{"compound": "CsLuInF7", "space_group": "No. 38", "method": "SevenNet-0 (machine-learned potential)", "shear modulus (Hill average) [GPa]": 32.98, "Young's modulus (Hill average) [GPa]": 85.86, "Poisson's ratio (Hill average)": 0.302, "longitudinal speed of sound in a polycrystal [km/s]": 4.601, "transverse speed of sound in a polycrystal [km/s]": 2.451, "elastic Debye temperature [K]": 318.3}
{"compound": "Ga3AlBSb5", "space_group": "Imm2", "method": "HSE", "calculated smallest direct gap [eV]": 0.532}